Computed values

## bare m-HfO₂(-111) surface, C atom (in C2H6N; bonded to 3 H and N; one of 2 alike) of the adsorbed product of the step Ta(NMe2)5 → Ta(NMe2)4* + NMe2*, adsorption density 0.76 nm⁻²
PBEsol ΔSCF on r2SCAN+rVV10 geometries results
remark: its lab check passed, but had no case like this; the product may have lower forms
core-level C 1s binding energy (from the vacuum level of the adsorbate-free surface, calibrated to one measured line): 290.09 eV

## ordered AlSb₀.₁₂₅As₀.₈₇₅ (F-43m), boron incorporated on the aluminum sublattice, ordered alloy, 16e site, 3 As + 1 Sb neighbours at a mean 2.49 Å
HSE06 hybrid DFT results
distance from the B atom to its nearest neighbour, As (charge 0): 2.17 Å
displacement of the B atom from the lattice site (charge 0): 0.03 Å

## alpha-quartz SiO₂, interstitial fluorine atom neighboring carbon incorporated on the silicon sublattice, spin magnetic moments of 0 and 1 μB in charge states +1 and 0, respectively
HSE06 hybrid DFT results
remark: the same atoms are lower as another defect; it has rearranged away from the named sites
mass-weighted displacement ΔQ between the charge states (+1/0): 11.51 amu^½ Å
largest displacement of an atom between the charge states (+1/0): 1.51 Å

## heavily doped CdTe (F-43m) with 6.25% substitution of Cd by Cu ([Cu] = 9.0×10²⁰ cm⁻³), ordered neutral dopants, r2SCAN+rVV10 lattice parameters of the pristine host, spin-orbit coupling neglected
LAK on r2SCAN geometries results
remark: not checked against measurements
shift on doping of the lowest level into which the valence band edge splits: -0.496 eV
spectral weight of the lowest level into which the valence band edge splits: 11 %
shift on doping of the second-lowest level into which the valence band edge splits: 0.197 eV
spectral weight of the second-lowest level into which the valence band edge splits: 85 %